| formula | case | method | remark | result |
|---|---|---|---|---|
| amorphous In-Zn-O with In:Zn = 1:3 | O atom (bonded to 3 In and 1 Zn at 2.10 to 2.26 Å), defect-free, melt-quenched sample 5 | r2SCAN with semicore states | such values missed their lab check; a learned potential made the glass | ¹⁷O QCC (C_Q) -2.05 MHz |
| amorphous In-Ga-O with In:Ga = 1:2 | O atom (bonded to 3 In and 1 Ga at 1.91 to 2.21 Å), defect-free, melt-quenched sample 5 | LAK on r2SCAN geometries | such values missed their lab check; a learned potential made the glass | ¹⁷O QCC (C_Q) 1.29 MHz |
| amorphous In-Ga-Zn oxide (In:Ga:Zn = 4:1:1) | O atom (bonded to 2 In and 1 Ga; 2.79 Å from the defect) at an O vacancy holding one H (charge -1; as H on metal; the missing O was bonded to 1 In and 2 Ga; nearest metals Ga at 1.6 Å, In at 1.7 Å, Ga at 2.1 Å, In at 3.5 Å and In at 3.6 Å) | HSE06 on r2SCAN geometries | such values missed their lab check; a learned potential made the glass; it may ionize in a larger cell; metals trap two of the electrons, and in HSE06 such forms are almost never as stable as charge +1 | ¹⁷O QCC (C_Q) 3.56 MHz |
| amorphous Ga-Zn-O with Ga:Zn = 5:1 | O atom (bonded to 3 Ga at 1.85 to 2.05 Å), defect-free, melt-quenched sample 7 | LAK on r2SCAN geometries | such values missed their lab check; a learned potential made the glass | ¹⁷O QCC (C_Q) 5.59 MHz |
| amorphous In-Ga-Zn oxide (In:Ga:Zn = 1:4:1) | O atom (bonded to 1 In and 2 Ga; 2.46 Å from the defect) at an O vacancy holding one H (charge -1; as H on metal; the missing O was bonded to 1 In and 2 Ga; nearest metals In at 1.8 Å, Ga at 1.8 Å, Ga at 2.4 Å, Ga at 3.2 Å and Ga at 3.3 Å) | LAK on r2SCAN geometries | such values missed their lab check; a learned potential made the glass; metals trap two of the electrons, and in HSE06 such forms are almost never as stable as charge +1 | ¹⁷O QCC (C_Q) 4.11 MHz |
| amorphous Ga-Zn-O with Ga:Zn = 1:1 | O atom (bonded to 1 Ga and 2 Zn; 2.74 Å from the defect) at an O vacancy holding one H (charge +1; as H on metal; the missing O was bonded to 2 Ga and 1 Zn; nearest metals Ga at 1.5 Å, Ga at 2.1 Å, Zn at 2.3 Å, Ga at 3.3 Å and Ga at 3.4 Å) | LAK on r2SCAN geometries | such values missed their lab check; a learned potential made the glass | ¹⁷O QCC (C_Q) -2.61 MHz |
| amorphous Ga-Zn-O with Ga:Zn = 1:2 | O atom (bonded to 1 Ga and 3 Zn; 2.96 Å from the defect) at an O vacancy (charge +2; the missing O was bonded to 1 Ga and 2 Zn; nearest metals Zn at 2.3 Å, Zn at 2.6 Å, Ga at 2.9 Å, Zn at 3.1 Å and Zn at 3.1 Å) | LAK on r2SCAN geometries | such values missed their lab check; a learned potential made the glass | ¹⁷O QCC (C_Q) -1.63 MHz |
| amorphous In-Zn-O with In:Zn = 1:5 | O atom (bonded to 1 In and 3 Zn at 1.94 to 2.18 Å), defect-free, melt-quenched sample 5 | r2SCAN with semicore states | such values missed their lab check; a learned potential made the glass | ¹⁷O QCC (C_Q) 1.70 MHz |
| amorphous In-Ga-O with In:Ga = 2:1 | O atom (bonded to 2 In and 1 Ga; to 2 In and 2 Ga without the defect; 3.64 Å from the defect) at an O vacancy holding one H (charge -1; as H on metal; the missing O was bonded to 2 In and 2 Ga; nearest metals In at 1.9 Å, Ga at 2.1 Å, In at 2.2 Å, Ga at 2.3 Å and Ga at 3.4 Å) | r2SCAN | such values missed their lab check; a learned potential made the glass; it may ionize in a larger cell; metals trap two of the electrons, and in HSE06 such forms are almost never as stable as charge +1; includes a lasting rearrangement of the glass | ¹⁷O QCC (C_Q) 6.13 MHz; quadrupole asymmetry parameter η 0.72 |
| InGaZnO4 (amorphous) | O atom (bonded to 1 Ga and 2 Zn; to 1 In, 1 Ga and 2 Zn without the defect; 2.77 Å from the defect) at interstitial H (charge +1; as a hydroxyl; nearest metals Ga at 2.5 Å, Ga at 2.5 Å, In at 2.8 Å, In at 2.8 Å and Ga at 3.2 Å) | r2SCAN | such values missed their lab check; a learned potential made the glass; includes a lasting rearrangement of the glass | ¹⁷O QCC (C_Q) -3.73 MHz; quadrupole asymmetry parameter η 0.52 |
| amorphous Ga-Zn-O with Ga:Zn = 1:5 | O atom (bonded to 4 Zn at 1.91 to 2.04 Å), defect-free, melt-quenched sample 4 | LAK on r2SCAN geometries | such values missed their lab check; a learned potential made the glass | ¹⁷O QCC (C_Q) -2.69 MHz |
| amorphous In-Zn-O with In:Zn = 1:2 | O atom (bonded to 2 In and 2 Zn; 3.49 Å from the defect) at interstitial H (charge -1; as H on metal; nearest metals Zn at 1.7 Å, Zn at 1.8 Å, In at 2.9 Å, Zn at 3.0 Å and Zn at 3.2 Å) | r2SCAN | such values missed their lab check; a learned potential made the glass; usually not the lowest form at this charge | ¹⁷O QCC (C_Q) -1.22 MHz; quadrupole asymmetry parameter η 0.73 |
| amorphous Ga-Zn-O with Ga:Zn = 2:1 | O atom (of a hydroxyl; neighbours Ga at 2.00 Å (which has 4 O), Zn at 2.01 Å (4 O), Ga at 2.19 Å (3 O); H at 1.008 Å; 1.01 Å from the defect) at interstitial H (charge -1; as a hydroxyl; nearest metals Ga at 2.5 Å, Zn at 2.5 Å, Ga at 2.5 Å, Ga at 2.7 Å and Ga at 2.8 Å) | r2SCAN | such values missed their lab check; a learned potential made the glass; metals trap two of the electrons; the sign means little, as η is near 1 | ¹⁷O QCC (C_Q) 4.02 MHz; quadrupole asymmetry parameter η 0.88 |
| Ga2O3 (amorphous) | O atom (bonded to 3 Ga; 3.25 Å from the defect) at an O vacancy (charge +2; the missing O was bonded to 3 Ga; nearest metals Ga at 1.6 Å, Ga at 2.5 Å, Ga at 2.7 Å, Ga at 3.2 Å and Ga at 3.3 Å) | HSE06 on r2SCAN geometries | such values missed their lab check; a learned potential made the glass | ¹⁷O QCC (C_Q) 5.48 MHz |
| amorphous In-Ga oxide (In:Ga = 1:5) | O atom (bonded to 1 In and 2 Ga; 2.89 Å from the defect) at an O vacancy (charge 0; the missing O was bonded to 1 In and 2 Ga; nearest metals Ga at 1.4 Å, In at 2.0 Å, Ga at 2.7 Å, Ga at 2.9 Å and Ga at 3.3 Å) | r2SCAN | such values missed their lab check; a learned potential made the glass | ¹⁷O QCC (C_Q) 4.99 MHz; quadrupole asymmetry parameter η 0.70 |
| amorphous In-Ga-Zn oxide (In:Ga:Zn = 3:2:1) | O atom (bonded to 1 In, 1 Ga and 1 Zn at 1.82 to 2.14 Å) (the lower in coupling of 2 such), defect-free, quenched sample 6 | LAK on r2SCAN geometries | such values missed their lab check; a learned potential made the glass | ¹⁷O QCC (C_Q) 4.37 MHz |
| amorphous InGaZnO_x (In/Ga/Zn molar ratio 10/1/1) | O atom (bonded to 3 In and 1 Ga at 2.01 to 2.38 Å), defect-free, melt-quenched sample 7 | r2SCAN with semicore states | such values missed their lab check; a learned potential made the glass | ¹⁷O QCC (C_Q) -2.70 MHz |
| amorphous In-Ga-O with In:Ga = 3:1 | O atom (bonded to 3 In and 1 Ga; 2.94 Å from the defect) at an O vacancy holding one H (charge -1; as H on metal; the missing O was bonded to 3 In and 1 Ga; nearest metals In at 2.1 Å, In at 2.2 Å, Ga at 2.5 Å, In at 2.7 Å and In at 3.6 Å) | HSE06 on r2SCAN geometries | such values missed their lab check; a learned potential made the glass; it may ionize in a larger cell; metals trap two of the electrons, and in HSE06 such forms are almost never as stable as charge +1 | ¹⁷O QCC (C_Q) 2.09 MHz |
| amorphous InGaZnO_x (In/Ga/Zn molar ratio 2/3/1) | O atom (bonded to 2 In and 1 Ga; to 2 In and 2 Ga without the defect; 3.09 Å from the defect) at interstitial H (charge -1; as a hydroxyl; nearest metals Ga at 2.3 Å, Ga at 2.3 Å, Ga at 2.7 Å, In at 2.8 Å and In at 2.9 Å) | LAK on r2SCAN geometries | such values missed their lab check; a learned potential made the glass; metals trap two of the electrons, and in HSE06 such forms are almost never as stable as charge +1 | ¹⁷O QCC (C_Q) 4.36 MHz |
| amorphous InGaZnO_x (In/Ga/Zn molar ratio 1/3/6) | O atom (bonded to 4 Zn; 3.63 Å from the defect) at an O vacancy with one H 3.7 Å away (charge -1; as H on metal; the missing O was bonded to 1 Ga and 3 Zn; the metals nearest to the vacant site are Ga at 1.3 Å, Ga at 1.7 Å, Zn at 2.3 Å, Zn at 3.3 Å and Zn at 3.4 Å) | r2SCAN | such values missed their lab check; a learned potential made the glass; metals trap two of the electrons, and in HSE06 such forms are almost never as stable as charge +1 | ¹⁷O QCC (C_Q) 2.28 MHz; quadrupole asymmetry parameter η 0.09 |
| In2O3 (amorphous) | O atom (bonded to 4 In at 2.08 to 2.38 Å), defect-free, melt-quenched sample 5 | LAK on r2SCAN geometries | such values missed their lab check; a learned potential made the glass | ¹⁷O QCC (C_Q) 1.79 MHz |
| amorphous In-Ga-Zn oxide (In:Ga:Zn = 1:2:1) | O atom (of a hydroxyl; neighbours Ga at 1.93 Å (which has 4 O), Zn at 1.98 Å (4 O), In at 2.43 Å (6 O); H at 0.985 Å; 0.99 Å from the defect) at an O vacancy holding two H (charge +2; as one H on metal and a hydroxyl; the missing O was bonded to 2 Ga and 1 Zn; nearest metals Ga at 1.6 Å, Zn at 2.7 Å, Ga at 2.8 Å, Ga at 2.8 Å and Ga at 3.1 Å) | r2SCAN | such values missed their lab check; a learned potential made the glass | ¹⁷O QCC (C_Q) -4.24 MHz; quadrupole asymmetry parameter η 0.46 |
| amorphous InGaZnO_x (In/Ga/Zn molar ratio 2/1/2) | O atom (bonded to 2 In and 2 Ga; 2.84 Å from the defect) at an O vacancy holding two H (charge 0; as two H on metals; the missing O was bonded to 2 In and 1 Zn; nearest metals Zn at 2.0 Å, In at 2.1 Å, Zn at 2.9 Å, In at 3.1 Å and Zn at 3.4 Å) | HSE06 on r2SCAN geometries | such values missed their lab check; a learned potential made the glass; includes a lasting rearrangement of the glass | ¹⁷O QCC (C_Q) 2.15 MHz |
| amorphous InGaZnO_x (In/Ga/Zn molar ratio 2/1/3) | O atom (bonded to 2 Ga and 1 Zn at 1.82 to 2.01 Å), defect-free, melt-quenched sample 3 | r2SCAN with semicore states | such values missed their lab check; a learned potential made the glass | ¹⁷O QCC (C_Q) 5.52 MHz |